First-principles data

An In atom (with a share of the trapped electrons; neighbours O at 2.19, 2.23, 2.35 and 2.36 Å; nearest metal Zn at 2.69 Å; 3.23 Å from the defect) at interstitial H (charge -1; as a hydroxyl; nearest metals Ga at 2.5 Å, In at 2.6 Å, Zn at 2.8 Å, Zn at 2.9 Å and In at 3.1 Å) in amorphous form of InGaZnO4 was studied in HSE06 ΔSCF on r²SCAN geometries (remark: not checked against measurements; a learned potential made the glass; it may ionize in a larger cell; metals trap two of the electrons, and in HSE06 such forms are almost never as stable as charge +1; without the cell's charged background, about 0.2 eV higher per unit of positive charge), where its indium 3d core-level binding energy minus its mean value in the film without defects equals -0.65 eV.
An In atom (neighbours O at 2.06, 2.11, 2.15, 2.22 and 2.25 Å; nearest metal Zn at 3.21 Å) in amorphous mixed oxide of indium, gallium and zinc in the atomic proportions 3:1:2 (defect-free quenched configuration #5) was studied in HSE06 ΔSCF on r²SCAN geometries (remark: not checked against measurements; a learned potential made the glass), where its indium 3d core-level binding energy minus its mean value in the film without defects equals 0.19 eV.
An In atom (neighbours O at 2.13, 2.15, 2.18, 2.18 and 2.36 Å; H at 1.94 Å; nearest metal In at 3.28 Å; 1.94 Å from the defect) at an O vacancy holding one H (charge +1; as H on metal; the missing O was bonded to 4 In; nearest metals In at 2.0 Å, In at 2.1 Å, In at 2.4 Å, In at 2.4 Å and In at 3.7 Å) in amorphous form of In2O3 was studied in LAK ΔSCF on r²SCAN geometries (remark: not checked against measurements; a learned potential made the glass; without the cell's charged background, about 0.2 eV higher per unit of positive charge), where its indium 3d core-level binding energy minus its mean value in the film without defects equals 0.14 eV.
An In atom (neighbours O at 2.16, 2.18, 2.21, 2.26, 2.35 and 2.39 Å; nearest metal Ga at 3.12 Å; 2.72 Å from the defect) at interstitial H (charge +1; as a hydroxyl; nearest metals Zn at 2.5 Å, Zn at 2.5 Å, In at 2.6 Å, Zn at 2.7 Å and In at 2.7 Å) in amorphous mixed oxide of indium, gallium and zinc in the atomic proportions 1:1:4 was studied in LAK ΔSCF on r²SCAN geometries (remark: not checked against measurements; a learned potential made the glass; includes a lasting rearrangement of the glass; without the cell's charged background, about 0.2 eV higher per unit of positive charge), where its indium 3d core-level binding energy minus its mean value in the film without defects equals 0.73 eV.